DFT results

[r²SCAN] orthorhombic Sc5Au6Al (Immm, orthorhombic): permittivity at 633 nm (ε1) = -2.5, permittivity at 633 nm (ε2) = 9.8
[r²SCAN] Sm-type Y (R-3m): permittivity at 633 nm (ε1) = -2.0, permittivity at 633 nm (ε2) = 18
[r²SCAN+SOC] tetragonal Y2MnPt3Si4 (P-4m2, tetragonal): magnetic anisotropy constant = 0.62 MJ/m³, magnetic anisotropy energy = 0.66 meV per magnetic atom
[r²SCAN] cubic Ac (Fm-3m, cubic): elastic constant (C11) = 29.7 GPa, elastic constant (C12) = 18.4 GPa, elastic constant (C44) = 16.6 GPa